Simulation summary

## monoclinic hafnia (P2_1/c, No. 14), N_O, O site with 4 Hf ligands, mean bond length 2.20 Å, net spin moment 1 μB when the charge is 0 and 0 μB when it is -1, metastable geometry at charge 0
DFT (r2SCAN) results
remark: one charge is never the lowest (negative U); from an extrapolated curve; such values missed their lab check
reorganisation energy λ for q = 0, starting at the q = -1 equilibrium geometry: 0.93 eV
HR factor, q = 0, starting at the q = -1 geometry: 28